Simulation summary

Formula & Symmetry & Method & Result \\
\hline
orthorhombic Sc3PdC4 & Immm, no. 71 & DFT (r2SCAN) & ωp 2.87 eV; rms electron group velocity at EF 3.86 ×10⁵ m/s; figure of merit ρ0λ 24.9 ×10⁻¹⁶ Ω m²; smallest principal plasma frequency 1.84 eV; maximum plasma energy ħω_p 3.43 eV; ρλ along the most favorable axis 20.2 ×10⁻¹⁶ Ω m² \\
Rb2YF5 & Pnma & DFT (r2SCAN) & bandgap (r2SCAN, SOC not included) 7.60 eV \\
C16H16O14U & P-1 & hybrid DFT (HSE06) & theoretical band gap 2.9 eV \\
NaLiRuCl6 & P-31c & DFT (r2SCAN) & mean atomic volume 23 Å^3/atom \\
orthorhombic Nb2WMo2 & Cmcm, no. 63 & DFT (r2SCAN) & Nb 4d contribution to N(EF) in states per eV per Nb atom 0.35; W 5d contribution to N(EF) in states per eV per W atom 0.42; Mo 4d contribution to N(EF) in states per eV per Mo atom 0.48 \\
tetragonal LaAl12 & I4/mmm, no. 139 & DFT (r2SCAN) & incompressibility 83 GPa \\
tetragonal CaLaIn6 & P4/mmm, no. 123 & DFT (r2SCAN) & enthalpy of formation -0.5 eV/atom \\
tetragonal Na2FeF6 & I4/mmm, no. 139 & r2SCAN+U & me* 1.40 mₑ \\
tetragonal ordered Cd0.8Zn0.2O & I4, no. 79 & DFT (r2SCAN) & C11 228 GPa; C12 122 GPa; C13 113 GPa; C33 173 GPa; C44 55.9 GPa; C66 59.2 GPa \\
tetragonal LaTiPd6 & P4/mmm, no. 123 & DFT (r2SCAN) & Pd–Pd nearest-neighbor distance 2.73 Å; shortest Ti–Pd bond length 2.73 Å; shortest La–Pd bond length 2.87 Å \\
hexagonal Sc3Zr3IrTe2 & P-62m, no. 189 & DFT (r2SCAN) & shear modulus G 49.8 GPa; Young's modulus 128 GPa; transverse contraction ratio 0.28; density 7.15 g/cm3; hydrostatic bulk modulus 97.1 GPa; AU 0.31 \\
orthorhombic Ba2AlSi & Amm2, no. 38 & DFT (r2SCAN) & shortest Al–Si bond length 2.59 Å; shortest Ba–Si bond length 3.49 Å; shortest Ba–Al bond length 3.52 Å \\
ScHf3Mn8 & Cm & DFT (r2SCAN) & mean atoms-in-molecules (AIM) basin volume for Sc 11.3 Å³; mean atoms-in-molecules (AIM) basin volume for Hf 16.4 Å³; mean atoms-in-molecules (AIM) basin volume for Mn 16.5 Å³ \\
trigonal LiBaAsF6 & P312, no. 149 & DFT (r2SCAN) & enthalpy of formation -3.0 eV/atom \\
monoclinic C12H12CdO6 & C2/c, no. 15 & r2SCAN+rVV10 & hole effective mass at 8° from the normal to the ab plane 3.0 mₑ; m*h,b 8.3 mₑ; hole eff. mass (8° from a) 31 mₑ \\
trigonal ordered Sr0.5Ca0.5MgSn & P-3m1, no. 164 & DFT (r2SCAN) & C11 95.3 GPa; C12 25.3 GPa; C13 19.7 GPa; C33 46.6 GPa; C44 31.0 GPa; C14 4.3 GPa \\